Calculated properties

According to PBEsol ΔSCF on r2SCAN+rVV10 geometries, a Si atom (in a molecule with no bond to the surface; bonded to N and 3 C; one of 2 alike) of intact adsorbed SiMe3(NHSiMe3) on NH2/NH-terminated a-Si3N4 (4.3 NH2 nm⁻², 4.3 NH nm⁻²) (coverage 0.86 per nm²) (remark: its lab check passed, but had no case like this; one small patch, and a learned potential made the glass; the surface is metastable, as it has a lower form) has a core-level Si 2p3/2 binding energy (from the vacuum level of the adsorbate-free surface, calibrated to one measured line) of 104.36 eV and a core-level Si 2p3/2 binding-energy shift (relative to the substrate's own line) of -0.75 eV. According to PBEsol ΔSCF on r2SCAN+rVV10 geometries, a surface Si atom (bonded to H and 2 Si; level with the adsorbate-free surface's top heavy atom) beside intact adsorbed OH on Si(100)-(2×1) with the dangling bond of every dimer atom saturated by one H (coverage 0.85 per nm²) (remark: its lab check passed, but had no case like this; a bond of the surface opens) has a core-level Si 2p3/2 binding energy (from the vacuum level of the adsorbate-free surface, calibrated to one measured line) of 104.03 eV and a core-level Si 2p3/2 binding-energy shift (relative to the substrate's own line) of 0.04 eV. According to HSE06 ΔSCF on r2SCAN+rVV10 geometries, a surface Si atom (bonded to H, 2 Si and Ge; 0.7 Å below the adsorbate-free surface's top heavy atom) beside intact adsorbed SiHMe3 on bare Si0.5Ge0.5(100) slab with surface dimers buckled in a p(2 × 2) pattern (coverage 0.82 per nm²) (remark: its lab check passed, but had no case like this; one random arrangement of the alloy) has a core-level Si 2p3/2 binding energy (from the vacuum level of the adsorbate-free surface, calibrated to one measured line) of 104.82 eV and a core-level Si 2p3/2 binding-energy shift (relative to the substrate's own line) of 0.60 eV. At the HSE06 ΔSCF on r2SCAN+rVV10 geometries level, a surface Si atom (bonded to 4 O, and to N of the adsorbate; 0.1 Å above the adsorbate-free surface's top heavy atom) beside the adsorbed product of the step Hf(NEtMe)4 → Hf(NEtMe)3* + NEtMe* on siloxane-bridged bare (0001) termination of α-quartz SiO2 (coverage 0.70 per nm²) (remark: its lab check passed, but had no case like this; the product may have lower forms) shows a core-level Si 2p3/2 binding energy (from the vacuum level of the adsorbate-free surface, calibrated to one measured line) of 108.47 eV and a core-level Si 2p3/2 binding-energy shift (relative to the substrate's own line) of -0.57 eV.